Simulation summary

monoclinic AsFI2 [Cm] by r²SCAN+D3(BJ) -> lowest optical phonon at the zone centre (negative if imaginary) 22.27 cm⁻¹
monoclinic In8Pb2AsP3 [Pm] by PBEsol -> lowest optical phonon at the zone centre (negative if imaginary) 31.26 cm⁻¹
cubic YAgCuSn [F-43m] by optPBE-vdW -> lowest optical phonon at the zone centre (negative if imaginary) 97.14 cm⁻¹
trigonal GaAl5P6 [P31m], +1% strain applied along the [11-20] axis by PBEsol -> lowest optical phonon at the zone centre (negative if imaginary) 92.21 cm⁻¹, mean electronic relative permittivity 8.743, long-wavelength refractive index (mean over directions) 2.957